AuCo4Ti [F-43m, No. 216], silver at the gold position, 1 of 4 replaced
functional: PBEsol
remark: doubtful
density of states within about 0.4 eV of the Fermi level: 1.271 states/eV per atom
spin polarisation near the Fermi level: -59.00 %
net spin moment of the cell: 17.75 μB
largest spin moment on one atom: 1.284 μB

Al4PtCo3 [P4/mmm, No. 123], nickel at the cobalt position (site 3 of 3), 1 of 12 replaced
functional: PBEsol
density of states within about 0.4 eV of the Fermi level: 0.500 states/eV per atom